DFT results

With HSE06, we obtain for YGaN2 (Pna21) a theoretical E_gap of 3.6 eV.